Calculated properties

We ran r2SCAN meta-GGA on tetragonal titanium orthosilicate (TiSiO4) (space group P-42_1m, no. 113) and found that its theoretical direct band gap is 2.033 eV.

We ran r2SCAN meta-GGA on tetragonal MgMnSi (space group P4/nmm, no. 129) (remark: doubtful) and found that its elastic constant C44 is 52.89 GPa, its polycrystalline Poisson's ratio ν (Hill average) is 0.188, its polycrystalline longitudinal elastic wave velocity v_l is 6.372 km s⁻¹, its S-wave velocity of the polycrystalline material is 3.948 km s⁻¹ and its Θ_D (elastic) is 516.4 K.